Task: estimate the SevenNet-0 (machine-learned potential) result for Sn3Se2Te (space group P-3m1) (-0.75% biaxial strain in the (0001) plane).
Answer: energy relative to the unstrained cell 0.423 meV/atom and mean in-plane stress, positive in tension -0.318 GPa

Task: estimate the PET-OMat-S (machine-learned potential) result for LiFePO4 (space group Pnma) (-0.8% biaxial strain in the (100) plane) (remark: not the ground state).
Answer: energy relative to the unstrained cell 0.684 meV/atom and mean in-plane stress, positive in tension -1.296 GPa